Relaxed structures from a DFT study of the gas-phase protolysis Sn(CH3O)Cl + CH3OH → Sn(CH3O)2 + HCl

They can include metastable forms and fragments. Learned potentials proposed many of the starting structures.

The reactants' complex (2 C, 1 Cl, 7 H, 2 O and 1 Sn atoms, singlet), relaxed in ωB97X-D3(BJ):
13
pbc="F F F"
Sn -1.124 -0.583 -1.43
C 1.285 -2.014 -0.197
H 1.278 -2.931 -0.817
H 1.715 -2.281 0.784
H 1.954 -1.278 -0.679
O -0.017 -1.501 -0.011
Cl 0.639 0.879 -2.172
C -0.987 2 0.728
H -0.004 2.214 0.284
H -1.754 2.595 0.214
H -0.992 2.254 1.799
O -1.339 0.619 0.558
H -0.654 0.027 0.939
